Within DFT (r2SCAN), BaCd$_2$ [P6/mmm, #191] (remark: doubtful: it relaxed to a cell whose proportions differ from the given one's by over 8%) is found to have a cell volume per atom of 33.6 Å^3/atom.